Simulation summary

| formula | space group | case | theory | theoretical VBM–CBM gap [eV] |
|---|---|---|---|---|
| tungsten digermanide | No. 139 | (110) biaxial strain, ε = -2.4% | PBEsol+D3(BJ)+SOC | 0.0 |